DFT results

We ran r2SCAN on a self-localized hole in Na₃Sn₂ClF₆ [R3̄c] and found that its E_ST is 1.35 eV, its level energy relative to the VBM (E − E_VBM) is 3.23 eV, its distortion energy E_dist is 1.88 eV and its activation energy for hopping is 0.49 eV.